Simulation summary

Q: What does DFT-HSE06 give for the (10-10) MnNi3Ga2 surface (P-3m1) (t_film = 14.0 Å) (remark: doubtful)?
A: The work function is 4.68 eV.

Q: What does DFT (LDA) give for the (110) BaMg3 surface (Fm-3m) (t_film = 16.5 Å)?
A: The work function is 2.78 eV.

Q: What does DFT-r2SCAN give for the (11-20) Mn2ZnC surface (R3m) (t_film = 5.6 Å) (remark: doubtful)?
A: The work function is 4.07 eV.

Q: What does HISS give for the (100) SrAuZn3 surface (I4mm) (t_film = 4.3 Å)?
A: The work function is 3.14 eV.

Q: What does rev-vdW-DF2 give for a (11-20)-oriented film of BaSr2Cu (thickness ≈ 9 Å, indices referred to the ordered cell, Ca substituted for the outermost Ba)?
A: The work function is 2.66 eV.

Task: estimate the DFT-HSE06 result for the (100) Fe2Pt3 surface (Fdd2) (t_film = 9.2 Å).
Answer: work function 5.13 eV

Task: estimate the r2SCAN+SOC result for the (100) Pt4CuGa surface (C2/m) (t_film = 22.0 Å).
Answer: work function 5.57 eV

Q: What does DFT-r2SCAN give for the (11-20) Au2SbTe surface (R-3m) (t_film = 8.1 Å)?
A: The work function is 4.87 eV.

Task: estimate the DFT-HSE06 result for the (010) surface of BaSr2RhO5 (Immm) (11.9 Å film) (remark: doubtful).
Answer: work function 4.28 eV

Task: estimate the DFT-HSE06 result for the (110) surface of Sc2RuCo (Fm-3m) (8.8 Å film).
Answer: work function 3.88 eV

Task: estimate the MS1 result for the (100) BaMnP surface (P4/nmm) (t_film = 9.4 Å).
Answer: work function 2.54 eV

Q: What does DFT-HSE06 give for a (100)-oriented film of Mg6AuGa (thickness ≈ 7 Å, indexed as {110} in the underlying tetragonal cell, Li substituted for the outermost Mg)?
A: The work function is 3.29 eV.